{"compound": "MnFe₂MgN", "space_group": "P4/mmm, no. 123", "system": "+2% (001) biaxial strain", "method": "SOGGA", "strain energy [meV per atom]": 9.890, "avg. in-plane stress (+ = tension) [GPa]": 6.869}
{"compound": "Sb₄SSe₃Te₂", "space_group": "R3m, no. 160", "system": "-3% biaxial strain in (0001), no Poisson relaxation", "method": "r2SCAN+D3(BJ)", "strain energy [meV per atom]": 19.71, "avg. in-plane stress (+ = tension) [GPa]": -3.928}